Computed values

compound & system & method & remark & ¹⁷O quadrupolar coupling constant C_Q [MHz] \\
\hline
InGaZnO4 in a low-density amorphous state at 5.24 g/cm³ & O atom (bonded to 3 In; to 4 In without the defect; 3.60 Å from the defect) at an O vacancy (charge 0; the missing O was bonded to 3 In and 1 Zn; nearest metals In at 1.5 Å, In at 2.0 Å, Zn at 2.8 Å, In at 2.8 Å and In at 3.3 Å) & LAK on r²SCAN geometries & such values missed their lab check; a learned potential made the glass; the sign means little, as η is near 1 & -2.75 \\